formula & symmetry & case & method & remark & result \\
\hline
SnPbGe$_2$ & P$\bar{4}$m2, no. 115 & -3% [001] uniaxial strain, lateral dimensions fixed & GGA-PBEsol & - & average nearest-neighbor distance 2.649 Å; minimum first-shell distance around Ge 2.637 Å; longest Ge–neighbour distance in the first coordination sphere 2.687 Å \\
ZrTi$_3$Si$_8$ & Pmm2, no. 25 & - & GGA-PBEsol & - & atomic volume 14.5 Å^3/atom \\
ScHF$_2$ & P4/mmm, no. 123 & - & GGA-PBE & - & heat of formation -2.71 eV atom⁻¹ \\
GeSi$_2$ & P$\bar{3}$m1, no. 164 & - & PW91 & - & calculated min. direct gap 1.085 eV \\
lanarkite-type Pb$_2$MoO$_5$ & - & - & revPBE & doubtful & effective mass of electrons 1.08 m_0 \\
Co$_2$Ni$_2$Cu$_4$Al$_7$ & P3m1, no. 156 & - & MACE-MPA-0 (machine-learned potential) & - & elastic tensor component C$_{44}$ 55.73 GPa; isotropic Poisson ratio (VRH) 0.322; aggregate compressional wave velocity V$_P$ 5.918 km/s; transverse elastic wave velocity in the polycrystal 3.032 km/s; Θ$_D$ (elastic) 418.5 K \\
SnSi$_5$ & P2$_1$/m, no. 11 & biaxial ε$_∥$ = +1%, (001) plane & PET-MAD-S 1.6 (machine-learned potential) & - & energy relative to the unstrained structure 2.230 meV/atom; mean in-plane stress σ$_∥$ (positive = tensile) 1.593 GPa \\
HfTa$_2$C$_3$ & Cmcm, no. 63 & - & r²SCAN+rVV10 & doubtful: it includes the strain energy of another functional's geometry & heat of formation -0.90 eV atom⁻¹ \\
Ba$_3$SnO$_4$ & - & nanosheet, +2% uniaxial strain along the shortest lattice vector, other dimensions fixed & HSE06@PBE & - & calculated min. direct gap 1.644 eV \\
ScGaSi$_2$O$_7$ & C2, no. 5 & - & GGA-PBEsol & - & m$_h$* (harmonic average over directions) 2.117 m_0 \\
Pb$_2$TeSeO$_6$ & Pm, no. 6 & ε_[010] = -2%, uniaxial & GGA-PBEsol & - & unit-cell parameter a 4.458 Å; cell length b 5.560 Å; length of lattice vector c 6.700 Å; theoretical density 7.419 g/cm3; average nearest-neighbor distance 1.943 Å; minimum first-shell distance around O 1.705 Å \\
osbornite (TiN) & - & biaxial ε$_∥$ = -1%, (110) plane & LAK & - & D(E) averaged from about 0.2 eV below to about 0.2 eV above E$_F$ 0.385 states/eV per atom; ⟨v$_F$⟩ 7.672 10⁵ m/s \\
Ba$_2$ScNbO$_6$ & P4/mmm, no. 123 & - & MACE-MPA-0+D3(BJ) (machine-learned potential) & - & heat of formation -3.25 eV atom⁻¹ \\
SnSi$_3$Se$_8$ & P$\bar{4}$, no. 81 & - & WC & doubtful & m$_h$* (harmonic average over directions) 0.473 m_0 \\
Ti$_3$Mo$_5$N$_8$ & Pmm2, no. 25 & ε_[001] = +1.5%, uniaxial & r²SCAN & - & atomic volume 10.0 Å^3/atom \\
Mg$_2$Mn$_2$N & P4/mmm, no. 123 & - & PET-OMat-S (machine-learned potential) & not the ground state; without LO-TO splitting & highest phonon wavenumber at q = 0 (without LO–TO splitting) 500 cm⁻¹ \\